With r2SCAN meta-GGA, we obtain for the Ga<sub>4</sub>N<sub>2</sub>PAs (010) surface in Cm, no. 8 (3.5 Å thick layer) an electron affinity (EA) of 3.1 eV.
Calculations on a (100) film of CuGa2AsTe2 (about 10 Å thick (on the ordered crystal's own axes)) with GGA-PBEsol yield an electron affinity (EA) of 4.1 eV.